Calculated properties

At the rev-vdW-DF2 on r²SCAN+rVV10 geometries level, one H2O molecule in amorphous Al2SiO5 (at one cell's bottleneck, in a ring of 4 Al, 2 Si and 6 O atoms, centred 1.54 Å from the nearest atom of the undisturbed glass, closest contact H to O 1.48 Å) (remark: not checked against measurements; a learned potential made the glass; bonds of the glass change; for the intact gas, which may also react with the glass; a lower path may be missing) shows a permeation activation energy EP (maximum along the most favorable pathway through the glass, measured from the free gas) of 0.59 eV and a diffusion barrier (highest point on the lowest-barrier path through the glass, relative to the lowest-energy site) of 1.86 eV.